When interstitial H near the interface of amorphous Y2O3 on amorphous SiO2 (3.8 Å into the amorphous Y2O3 from interface 1, bonded to 1 O at charge +2, bonded to 3 Y at charge -1) is calculated with r²SCAN (remark: one site in one model; shallow levels aren't counted; includes a wider rearrangement of the stack; a charge may be bound only by the small cell; its depth differs with its charge), the equilibrium trap charge state with E_F at E_v of a-Y2O3 is 2 e and the thermodynamically stable charge state for E_F at the a-Y2O3 CBM is -1 e.